DFT results

DFT (r2SCAN) predicts that an O atom (neighbours Ga at 1.82 Å (which has 3 O), Zn at 1.88 Å (4 O), Zn at 1.93 Å (4 O); 3.35 Å from the defect) at an O vacancy (charge +1; the missing O was bonded to 2 Ga and 1 Zn; nearest metals Ga at 1.8 Å, Zn at 2.1 Å, Ga at 2.6 Å, Zn at 3.2 Å and Ga at 3.5 Å) in amorphous Ga-Zn oxide (Ga:Zn = 1:1) (remark: not checked against measurements; a learned potential made the glass; this form is never the stable one in HSE06) has a ¹⁷O isotropic hfcc of -49.3 MHz, a principal value of A(¹⁷O) with the smallest magnitude of -37.2 MHz, a ¹⁷O hyperfine tensor eigenvalue of second-largest magnitude of -37.8 MHz and a ¹⁷O HFC tensor principal value of greatest magnitude of -73.0 MHz.

RPBE//rev-vdW-DF2 gives the reaction CHNH* → CNH* + H* on Co/Si-terminated CoSi2(110) (remark: not checked against measurements) a ΔrE for separately adsorbed species of 0.71 eV.

DFT (r2SCAN) gives the (111) CaF2 surface (space group Fm-3m) (fluorite-type structure, 15.7 Å slab, relaxed in the 1×1 cell, cut between atomic planes 1.57 Å apart, with F outermost on both sides, for the F atom 1.59 Å below the outermost atom) an outward displacement from the ideal bulk position of -0.02 angstrom, a lateral displacement relative to the bulk-terminated position of 0.00 angstrom, a Bader charge of -0.85 e and a shortest F-Ca interatomic distance of 2.336 angstrom.

PBEsol on HSE06 geometries gives substitutional antimony on the aluminum site in corundum (Al2O3) (charge -3, spin 1/2, about C1 symmetry, nucleus: O with 3 Al at 1.78 to 1.86 Å and 1 Sb at 2.34 Å, 2.34 Å from the atom with the most spin) (remark: this charge is never the stable one) a ¹⁷O isotropic hyperfine coupling constant of -108 MHz, an axial component of the ¹⁷O hyperfine tensor, (A∥ − A_iso)/2 of -15.7 MHz, a ¹⁷O NQCC of 3.25 MHz and a site spin magnetisation (Voronoi-cell integration) of 0.111 electrons.

r²SCAN-D4//ωB97X-D3(BJ) predicts that the gas-phase bond fission of BCl2(NH2) yielding BCl(NH2) + Cl (remark: not checked against measurements) has a 0 K bond dissociation energy of 5.03 eV.

DFT (r2SCAN) gives the N-decorated (001) Σ5 twist GB in BCC Mo (interstitial solute, N/A = 2.01 nm⁻²) a nearest-neighbor N-Mo distance (shortest) of 2.09 angstrom, a Bader charge on the nitrogen solute of -1.50 e and an extra boundary-normal displacement of the grains compared with the clean boundary (positive = expansion) of 0.07 angstrom.

DFT (PBEsol) gives Ba-doped polar orthorhombic ZrO2 (Pca2₁) with Ba on 3.12% of cation sites and charge-compensating vacancies on 1.56% of O sites ((111) film, +3% biaxial strain, one Zr31BaO63 SQS) (remark: not checked against measurements) a computed energy gap (counting any defect levels) of 3.70 eV.

HSE06 on r²SCAN geometries predicts that an H atom (neighbours Zn at 1.93 Å (which has 4 O), Ga at 2.16 Å (4 O); nearest O at 2.29 and 2.40 Å) with the most spin in its sphere at interstitial H (charge 0; as H on metal; nearest metals Zn at 1.9 Å, Ga at 2.2 Å, Ga at 2.8 Å, Ga at 2.9 Å and Ga at 3.0 Å) in amorphous Ga-Zn oxide (Ga:Zn = 5:1) (remark: a learned potential made the glass; this form is never the stable one in HSE06) has a spin-up minus spin-down s-electron count in the atomic PAW sphere of 0.317 electrons.

hybrid DFT (HSE06) predicts that an oxygen-vacancy complex in diamond (C) (charge -1, spin 3/2, about Cs symmetry, nucleus: C with 4 C at 1.54 to 1.55 Å, 6.1 Å from the atom with the most spin, mean of 2 alike) (remark: the ground state is unsure) has a ¹³C hyperfine A-tensor eigenvalue closest to zero of 9.01 MHz, a middle principal component of the carbon-13 HFC tensor (ordered by magnitude) of 9.06 MHz, a ¹³C hyperfine tensor eigenvalue with the largest absolute value of 13.1 MHz and a core spin-polarisation contribution to the ¹³C Fermi contact term of -1.20 MHz.

HSE06 on r²SCAN geometries predicts that an O atom (neighbours Zn at 2.03 Å (which has 4 O), In at 2.18 Å (5 O), In at 2.19 Å (5 O), In at 2.21 Å (5 O); 2.37 Å from the defect) at an O vacancy holding two H (charge +1; as two H on metals; the missing O was bonded to 3 In and 1 Zn; nearest metals In at 2.0 Å, Zn at 2.1 Å, In at 2.3 Å, In at 2.5 Å and Zn at 3.6 Å) in In-Ga-Zn oxide (amorphous, 2:1:2 metal atomic ratio) (remark: a learned potential made the glass; the structure isn't a minimum in HSE06; this form is never the stable one in HSE06) has a ¹⁷O isotropic hfcc of -26.4 MHz, a principal value of A(¹⁷O) with the smallest magnitude of -10.8 MHz, a ¹⁷O hyperfine tensor eigenvalue of second-largest magnitude of -10.9 MHz and a ¹⁷O HFC tensor principal value of greatest magnitude of -57.4 MHz.

DFT (r2SCAN) gives polar orthorhombic (Pca21) ZrO2 with Ge on 6.25% of the cation sites ((001) film at -2% biaxial strain, one quasi-random Zr30Ge2O64 cell, single domain, axis 1 the long one and 3 along the polarization as counted from fluorite) (remark: not checked against measurements) a piezoelectric tensor element e33 of -1.13 C m⁻², a piezoelectric tensor element e31 of -1.68 C m⁻², a piezoelectric tensor element e32 of -2.26 C m⁻², a piezoelectric tensor element e15 of -0.21 C m⁻² and a piezoelectric tensor element e24 of 0.97 C m⁻².

ωB97M-V//ωB97X-D3(BJ) predicts that the gas-phase dissociation Zr(iPr)Cl3⁻ → Zr(iPr)Cl2 + Cl⁻ (remark: not checked against measurements) has an energy of dissociation at 0 K of 2.69 eV.

rev-vdW-DF2 gives CH3CH2CH2CH3 adsorbed on Al/Rh-terminated RhAl(110) (remark: this method missed its lab check) a surface binding energy of the adsorbate, Eb (negative if bound) of -0.49 eV and a formation energy with CH4(g) and H2(g) as reference states of 1.46 eV.

r²SCAN+rVV10 gives one silver atom on free-standing graphene with a double vacancy whose 4 edge atoms are replaced by oxygen (transition-state structure for through-plane migration across the sheet) a distance from the sheet's mid-plane of 1.50 angstrom, a QTAIM charge of Ag of 0.71 e, a local magnetic moment on the Ag atom from Hirshfeld partitioning of 0.09 μB, a N↑ − N↓ of 1 μB, a nearest-neighbor Ag–O distance of 2.19 angstrom and a sheet deformation energy of 2.32 eV.

DFT (PBEsol) predicts that charge-compensated Al/Gd co-doped polar orthorhombic Hf0.5Zr0.5O2 (Pca2_1) with Al on 6.25% and Gd on 6.25% of cation sites and vacancies on 3.12% of O sites (stress-free, one Hf14Zr14Al2Gd2O62 SQS, monodomain, 1 = long axis, 3 = polarization direction with fluorite as the nonpolar reference) (remark: not checked against measurements) has an elastic constant C11 of 315 GPa, an elastic constant C22 of 365 GPa, an elastic constant C33 of 345 GPa, an elastic constant C23 of 126 GPa, an elastic constant C13 of 114 GPa and an elastic constant C12 of 140 GPa.

PBEsol on rescaled r²SCAN geometries predicts that a free-standing 3.04 nm thick (110) film of NiAl (space group Pm-3m) (15 atomic layers, with 8.6 O atoms/nm² adsorbed in an ordered layer on the top face) (remark: not checked against measurements) has a [E(slab + n O) − E(slab) − (n/2) E(O2)]/n without ZPE of -3.51 eV.

scalar-relativistic Hartree-Fock gives a two-atom system of uncharged Mg and Pd in free space (lowest-lying state found, unrestricted orbitals) (remark: unlike r2SCAN's) a difference between the numbers of majority- and minority-spin electrons at 0.6 Å of 4 and a difference between the numbers of majority- and minority-spin electrons at 1.1 Å of 2.

PBE0-D3(BJ) predicts that gaseous Ca(OH)2 has a Ca-L bond length (L bound through O) of 2.023 angstrom, an intrinsic atomic orbital (IAO) charge of the central Ca atom of 1.91 e and an atoms-in-molecules (AIM) charge of the central Ca atom of 1.65 e.

r²SCAN+rVV10 gives the etch step SF6(g) → 3 F (each on 1 Hf) + SF3 (near the surface, with no covalent bond to it), where the SF3 is held as a cation (SF6 breaking its S-F bond) on clean monoclinic HfO2(-111) surface (periodic surface cell, 1.31 nm² in area) a ΔZPE of adsorption before reaction of 0.01 eV.

rev-vdW-DF2 gives the (101) Al3Ta surface (space group I4/mmm) (outer planes as cut: Al/Al/Ta/Al at depths of 0.0/0.9/1.8/2.6 Å, axes: 3.8 × 3.8 × 8.6 Å) (remark: not checked against measurements) a surface energy γ (at mid-range chemical potentials) of 1.97 J/m^2, a surface energy γ (Al-poor limit) of 2.05 J/m^2 and a surface energy γ (Al-rich limit) of 1.89 J/m^2.

rev-vdW-DF2 gives Hf(OEt)4 adsorbed on Ru(0001), with a quarter layer of O in hcp hollows (2×2) (coverage 0.57 per nm², intact) (remark: not checked against measurements; counts from the monomer, though the vapour can be largely dimers) an adsorption energy, negative when adsorption is favourable of -2.65 eV.

HSE06 on r²SCAN geometries gives an O atom (bonded to 4 Zn; 2.60 Å from the defect) at interstitial H (charge +1; as a hydroxyl; nearest metals Zn at 2.3 Å, Ga at 2.4 Å, Zn at 2.4 Å, In at 2.6 Å and Zn at 2.7 Å) in a-InGaZnO4 obtained at a quenching rate of 3 K ps⁻¹ (remark: such values missed their lab check; a learned potential made the glass; the sign means little, as η is near 1) a ¹⁷O quadrupolar coupling constant C_Q of -1.53 MHz.

optB88-vdW//rev-vdW-DF2 gives the reaction Al(C2H5)2(Cp)* → Al(C2H5)(Cp)* + C2H5* on Al-terminated γ-TiAl(110) (remark: the same calculation in rev-vdW-DF2 missed its lab check; no saddle was found on the path) an energy barrier of the proposed pathway from the adsorbed reactant of 0.01 eV and an Ea,app along the proposed path (gas-phase reactant as reference) of -1.18 eV.

B2GP-PLYP-D3(BJ)//ωB97X-D3(BJ) gives the gas-phase ion-pair formation e⁻ + SiBr(OMe)2 → SiBr(OMe)⁻ + OCH3⁺ (rearranged) + e⁻ (remark: not checked against measurements) a thermochemical onset at 0 K of 9.54 eV.

PBE0-D3(BJ)//ωB97X-D3(BJ) gives the process e⁻ + GeF4(PH3) → GeF3(PH3)⁻ + F (DEA, gas phase, product anion as loosely associated fragments) (remark: not checked against measurements) a thermochemical onset at 0 K of 1.36 eV.

ωB97M(2) with measured sublimation enthalpies and rev-vdW-DF2's formation energy of the solid gives the reaction Mo(N(CH3)2)4(g) + 2 SiH3N(CH3)2(g) → MoSi2(s) + 6 CH3NCH2(g) + 6 H2(g) (remark: the same calculation in ωB97M-V missed its lab check) a ΔrH(298 K) of 3.37 eV.

hybrid DFT (HSE06) predicts that the complex formed by substitutional platinum and substitutional nitrogen in Si (charge 0, spin 1/2, about C1 symmetry, nucleus: Si with 4 Si at 2.35 to 2.37 Å, 3.83 Å from the atom with the most spin) (remark: this charge is never the stable one; the isotropic part lacks core polarization) has a ²⁹Si HFC Axx (principal value of smallest magnitude) of -33.9 MHz, a median-magnitude eigenvalue of A(²⁹Si) of -35.5 MHz and a silicon-29 hyperfine interaction along the principal axis of strongest coupling of -48.2 MHz.

DD-RSH-CAM predicts that an interstitial oxygen atom in 4H-CSi has a nearest-neighbour O–C distance, charge state 0 of 1.40 angstrom and a nearest-neighbour O–Si distance, charge state -2 of 1.77 angstrom.

PBEsol + Boltzmann transport with a constant mean free path gives low-temperature covellite (CuS) (relaxed using the r2SCAN functional, a the shortest axis and c the longest) (remark: the same calculation in r2SCAN missed its lab check; so anisotropic that a polycrystal's value can lie far from the mean) a nH(295 K) from the magnitude of the mean Hall coefficient of 1.31 ×10²² cm⁻³ and a carrier Hall mobility normalised to a mean free path of 1 nm at 295 K of 2.16 cm² V⁻¹ s⁻¹.

rev-vdW-DF2 predicts that the reaction RuF5* + Si* → RuF4* + SiF* on Ru/Si-terminated CsCl-type RuSi(110) (remark: this method puts whole depositions too far uphill) has a ΔrE for separately adsorbed species of -1.68 eV.

DFT (r2SCAN) predicts that substitutional copper on the nitrogen site in NTa (space group P-6m2) has a q_Bader(Cu) of -0.89 e, a Cu site moment, m(Cu) of 0.28 μB, a V_rel of 10.9 Å^3, a shortest Cu-Ta interatomic distance of 2.33 angstrom and a shortest Cu-N interatomic distance of 2.94 angstrom.

r²SCAN+rVV10 predicts that a 4-layer WS2 slab with the stacking sequence AbA BcB CbC BaB (atomic planes listed from the bottom, A/B/C for anions and a/b/c for cations) (remark: not checked against measurements) has a projected weight of the lowest-energy conduction band state on layer 1 from the bottom of 19 %, a projected weight of the lowest-energy conduction band state on layer 2 from the bottom of 38 %, a projected weight of the lowest-energy conduction band state on layer 3 from the bottom of 34 % and a projected weight of the lowest-energy conduction band state on layer 4 from the bottom of 8 %.